DFT results

| compound | system | functional | remark | ground-state intrinsic atomic orbital charge q_IAO of Si [e] |
|---|---|---|---|---|
| all-amorphous HfO₂-on-SiO₂ stack | Si atom (bonded to 1 H at 1.45 Å and 3 O at 1.63 to 1.64 Å; bonded to the added H; 0.6 Å into the amorphous SiO2 from the interface) at interstitial H (charge -1; 1.5 Å into the amorphous SiO2 from the interface) in a stack | HSE06 | one small model of the interface | 1.48 |
| SiO₂ on (001)-oriented Si | Si atom (bonded to 3 Si at 2.31 to 2.38 Å; 0.0 Å from the defect's centre; 1.0 Å into the Si from the interface) at a Si dangling bond (backed by three Si, a centre of the Pb family) (charge 0; spin moment 1 μB; 1.0 Å into the Si from the interface) in a stack | HSE06 | one small model of the interface | -0.12 |
| HfO₂/SiO₂ on strained Si₀.₅Ge₀.₅(001) lattice-matched in plane to Si | Si atom (bonded to 3 O at 1.61 to 1.66 Å and 1 Si at 2.50 Å; 1.2 Å from the defect's centre; 2.5 Å into the amorphous SiO2 from the Si0.5Ge0.5/SiO2 interface at the channel's upper face) at an O vacancy (charge 0; 2.3 Å into the amorphous SiO2 from the Si0.5Ge0.5/SiO2 interface at the channel's upper face) in a stack | HSE06 | one small model of the interface; the alloy is an ordered stand-in | 1.39 |
| SiO₂ layer on the (11̄00) surface of GaN | Si atom (bonded to 1 H at 1.44 Å and 3 O at 1.59 to 1.60 Å; bonded to the added H; 1.9 Å into the amorphous SiO2 from the interface) at an N vacancy with added 2 H (charge 0; spin moment 1 μB; 0.3 Å into the amorphous SiO2 from the interface) in a stack | HSE06 | one small model of the interface; atoms move off their sites; a lower structure may be missing | 1.63 |